Computed values

At the r²SCAN molecular dynamics level, the recoil ejection of AlBr from the surface of (111)-oriented aluminum with 4.8 × 10¹⁴ bromine atoms/cm² added to its bare surface (recoil of 3.276 eV along the outward normal given to the entire AlBr group with the ligands it shares with neighbours, 7 Al–Al and 1 Br–Al surface bonds, Al 3.38 Å beneath the top atom, cell area 0.83 nm², 0 K, one trajectory) shows a magnetization integrated over the atomic spheres of the AlBr at 23.26 fs of 0.00 Bohr magnetons, a magnetization integrated over the atomic spheres of the AlBr at 46.64 fs of 0.00 Bohr magnetons, a magnetization integrated over the atomic spheres of the AlBr at 73.91 fs of 0.00 Bohr magnetons, a magnetization integrated over the atomic spheres of the AlBr at 101.18 fs of 0.00 Bohr magnetons, a magnetization integrated over the atomic spheres of the AlBr at 140.14 fs of 0.00 Bohr magnetons and a magnetization integrated over the atomic spheres of the AlBr at 186.89 fs of 0.00 Bohr magnetons.